Hf4SiGe3O16 in P-43m; PBEsol (remark: doubtful: it includes the strain energy of another functional's geometry); excess enthalpy over a mechanical mixture of F4̄3m HfSiO₄ and F4̄3m HfGeO₄ 1.721 meV per atom
Hf₄Si₃GeO₁₆ in P4̄3m, cubic; PBEsol (remark: doubtful: it includes the strain energy of another functional's geometry); excess enthalpy over a mechanical mixture of F4̄3m HfSiO₄ and F4̄3m HfGeO₄ 2.036 meV per atom